First-principles data

Q: What does DFT (PBE) give for YMn₆Sn₃SiGe₂ (space group P-6m2)?
A: The magnetic moment is 0.93 Bohr magnetons per atom.

Q: What does PW91 give for rutile MnO₂ (remark: not the ground state)?
A: The magnetic moment is 1.00 Bohr magnetons per atom.

Q: What does SCAN give for CsCrAs₂Te₇ (space group C2)?
A: The magnetic moment is 0.27 Bohr magnetons per atom.

Task: estimate the DFT (PBE) result for CoAgAl₂(110) (space group P4mm) (thickness t = 9.0 Å).
Answer: magnetic moment 0.11 Bohr magnetons per atom

Task: estimate the DFT-LDA result for Co5Pd2 (space group C2/m).
Answer: magnetic moment 1.28 Bohr magnetons per atom

Task: estimate the r2SCAN meta-GGA result for CaMnSn(100) (space group P4/nmm) (thickness t = 11.1 Å) (remark: not the ground state).
Answer: magnetic moment 1.43 Bohr magnetons per atom

Q: What does DFT (PBEsol) give for TiReFeCo(110) (space group P4mm) (thickness t = 8.3 Å)?
A: The magnetic moment is 0.37 Bohr magnetons per atom.

Task: estimate the r²SCAN+rVV10 result for L12 AlFe₃(111) (space group Pm-3m) (thickness t = 6.2 Å).
Answer: magnetic moment 1.89 Bohr magnetons per atom